Simulation summary

| Formula | Method | Interfacial energy σ [J/m²] |
|---|---|---|
| LaRh3/AlGaN2(0001) | r²SCAN | 1.14 |
| Hf2Si/Si(111), with C segregated at the interface | r²SCAN | 0.96 |
| NbRh3/N-terminated diamond(100) | r²SCAN | 3.66 |
| Ga/AlAs(001) | r²SCAN | 0.67 |
| Zr5Si3/CdZnTe2(001) | r²SCAN | 0.35 |
| TiPt3/InGaAs2(001) | r²SCAN | 0.82 |
| TiSi/AlGaN2(0001) | r²SCAN | 1.51 |
| Ti5Si3/Si(110), with S segregated at the interface | r²SCAN | 0.27 |
| YCu2/Ga2AsSb(001) | r²SCAN | -0.68 |
| Hf3Rh5/InGaP2(110) | r²SCAN | 0.32 |
| Hf2Pd/ZnO(10-10) | r²SCAN | -2.25 |
| PdCu3/BeTe(001) | r²SCAN | 1.05 |
| Sc3Si5/c-BN(001) | r²SCAN | 2.78 |
| ScB2 on BeTe(001) | r²SCAN | 0.76 |
| Mg/Ga2AsSb(001) | r²SCAN | -0.18 |
| La2Sb/AlN(10-10) | r²SCAN | 0.90 |
| NiSi2/Si(111), with S segregated at the interface | r²SCAN | 0.44 |
| LaTe/diamond(111) | r²SCAN | 3.21 |
| Ti3SiC2/ZnTe(001) | r²SCAN | -0.59 |
| Be/InP(100) | r²SCAN | 1.44 |
| MgEr on InAlP2(110) | r²SCAN | -1.60 |
| VNi2Ga/β-Ga2O3(100) | r²SCAN | 1.46 |
| Y3Si5/GaN(000-1) | r²SCAN | 0.13 |
| Nb3Au2 on AlAs(110) | r²SCAN | 0.96 |